First-principles data

## CdFeC2O6 in R-3, spins alternating (10-11) planes
DFT-r2SCAN results
remark: doubtful: the cells may be in different spin or electronic states, so their differences needn't come from the stated change
energy relative to the ferromagnetically initialized state: -282.5 meV per Fe atom

## Fe2InSi in No. 123, ISPIN = 1
PBEsol+SOC results
energy relative to the ferromagnetically initialized state: 16.85 meV per Fe atom

## Fe12Ga2SiGe in No. 139, ISPIN = 1
optPBE-vdW results
remark: doubtful: it includes the strain energy of another functional's geometry
energy relative to the ferromagnetically initialized state: 255.1 meV per Fe atom

## BaLaFe2O5 in No. 123, ISPIN = 1
MS-B86bl results
remark: doubtful: it includes the strain energy of another functional's geometry
energy relative to the ferromagnetically initialized state: 859.9 meV per Fe atom